{"formula": "rhombohedral AlNaS2", "sg": "#160", "xc": "WC", "calculated band-gap energy [eV]": 2.40}